{"compound": "Pd3Ni5Si8", "space_group": "Pm", "method": "DFT (PBE)", "a-axis length [Å]": 7.914, "b-axis length [Å]": 3.410, "c-axis length [Å]": 7.943, "density [g cm⁻³]": 6.514, "mean NN distance [Å]": 2.332, "lattice parameter β (conventional cell) [degrees]": 95.17}